compound, system, theory, remark, ΔrH(298 K) [eV]
the reaction 1/2 [Cu(Me-amd)]2(g) + 5/2 H2O2(g) → Cu(s) + CH3NC(CH3)NCO(g) + 4 H2O(g), "Me-amd: N,N'-dimethylacetamidinate", ωB97M-V with measured sublimation enthalpies, this method missed its lab check, -7.70
"conversion of one W(CH3)6(g) with 12 O3(g) to W(s), releasing 6 CO2(g), 9 H2(g) and 12 O2(g)", -, ωB97M-V with measured sublimation enthalpies, this method missed its lab check, -49.20